Calculated properties

crystal; space group; theory; result; experiment
Cs2UO4; Cmmm; HSE06; theoretical minimum direct energy gap 3.96 eV; -
CaPaF6; Fm-3m; HSE06; theoretical minimum direct energy gap 3.57 eV; -
NaTl8YTe6; I4/m; HSE06; "theoretical minimum direct energy gap 1.04 eV; theoretical band gap with SOC 0.42 eV"; -
Li4Sr4Sb3As; Pmc2_1; HSE06; "theoretical minimum direct energy gap 1.35 eV; theoretical band gap with SOC 1.20 eV"; -
Pb2InTe2Br; Immm; HSE06; theoretical minimum direct energy gap 0.61 eV; -
BaSrCuH5; Ama2; HSE06; "theoretical minimum direct energy gap 3.18 eV; theoretical band gap with SOC 2.64 eV"; -
Zn4Ta2O9; P-3c1; HSE06; "theoretical minimum direct energy gap 4.88 eV; theoretical band gap with SOC 4.77 eV"; -
Ca3Cd2As2S2; R-3m; HSE06; theoretical minimum direct energy gap 2.01 eV; -
HgCdSeS; I212121; r2SCAN+rVV10; theoretical minimum direct energy gap 0.37 eV; -
Na2BaCuGaSi3; Pmn2_1; r2SCANh; "theoretical minimum direct energy gap 0.95 eV; theoretical band gap with SOC 0.87 eV; density 3.52 g/cm3; formation energy ΔEcp relative to the most competing phases 20 meV/atom"; -
K2FeAlO4; C222_1; r2SCAN+U; theoretical minimum direct energy gap 3.58 eV; -
tungsten dioxide (WO2); P6_3/mmc; HSE06+D3; "theoretical minimum direct energy gap 2.38 eV; theoretical band gap with SOC 1.64 eV; density 10.84 g/cm3; formation energy ΔEcp relative to the most competing phases 46 meV/atom"; WO2 (MoO2 type, monoclinic, P21/c): density = 10.82 g/cm³ (X-ray)
Bi2Zr6O15; P-1; HSE06; theoretical minimum direct energy gap 3.57 eV; -
LiAs3O8; P2_1/c; HSE06; "theoretical minimum direct energy gap 3.01 eV; theoretical band gap with SOC 3.01 eV"; -
LiOH·H2O; Ama2; HSE06; theoretical minimum direct energy gap 6.73 eV; -
LaCuSe2; P2_1/c; HSE06; "theoretical minimum direct energy gap 1.72 eV; theoretical band gap with SOC 1.65 eV"; -
Al8CO4N4; P3; HSE06; theoretical minimum direct energy gap 4.68 eV; -
Rb2ZnSiH6; P6_3mc; HSE06; theoretical minimum direct energy gap 4.32 eV; -
BaAgSb; P6_3/mmc; HSEsol; "theoretical minimum direct energy gap 1.04 eV; density 6.64 g/cm3; formation energy ΔEcp relative to the most competing phases -133 meV/atom"; -
MgZn2TeSe2; P21; r2SCAN+rVV10; theoretical minimum direct energy gap 2.31 eV; -
lutetium(III) telluride (Lu2Te3); R-3m; r2SCANh; "theoretical minimum direct energy gap 2.68 eV; theoretical band gap with SOC 1.56 eV; density 7.11 g/cm3; formation energy ΔEcp relative to the most competing phases 73 meV/atom"; Lu2Te3 (Fddd): density = 7.8 g/cm³
NH4Rb4Mn2Cl9; I-4m2; HSE06; theoretical minimum direct energy gap 5.31 eV; -
La2NiGeO6; P2_1/c; r2SCAN+U; theoretical minimum direct energy gap 3.63 eV; -
LuAlTe3; Pnma; HSE06+D3; "theoretical minimum direct energy gap 1.71 eV; theoretical band gap with SOC 1.42 eV; density 6.08 g/cm3; formation energy ΔEcp relative to the most competing phases -2 meV/atom"; -